First-principles data

orthorhombic PdHf (Pmma) was studied in WC, where its calculated energy gap equals 0.0 eV.
Within PBEsol, trigonal HgCd2Zn3Te6 (P3m1) is found to have a formation energy of -0.3 eV per atom.
Within PBEsol, InScGaAl2N5 (Cm) is found to have an atomic volume of 12 A^3/atom.
Within PBEsol, rhombohedral ordered Mg0.6Zn0.4O (R-3m) (under biaxial strain of +0.8% in the (0001) plane) is found to have an atomic volume of 10 A^3/atom.
cubic ZnRa2SeO6 (Fm-3m) (fixed Ra2ZnTeO6 cell) was studied in HSE06 (remark: doubtful), where its calculated energy gap equals 0.7 eV.
NaO (P42/mnm) was studied in HSE06+BSE, where its Eb (lowest direct exciton) equals 3.434 eV, its spectral position of the lowest-energy bright exciton equals 2.995 eV and its onset of the high-absorption region (α ≥ 10/μm) equals 2.939 eV.
Mg3Zn2S3Se2 (R3m) (-2.25% uniaxial strain along [1-100]) was studied in r2SCAN, where its atomic volume equals 23 A^3/atom.
rhombohedral AlLuY2S6 (R3) was studied in optB88-vdW, where its atomic volume equals 22 A^3/atom.